Calculated properties

Task: estimate the r2SCAN meta-GGA result for GdYO2Te (I4mm).
Answer: volume 19.5 Å³/atom

Task: estimate the r2SCAN+rVV10 result for Sn3TeSe2 (P3m1, no. 156).
Answer: volume 28.5 Å³/atom

Q: What does optB86b-vdW give for HfSBr (R3m, no. 160)?
A: The volume is 23.1 Å³/atom.

Task: estimate the r2SCAN meta-GGA result for Ca2Bi2TiTa2O12 (Pc, no. 7).
Answer: volume 12.7 Å³/atom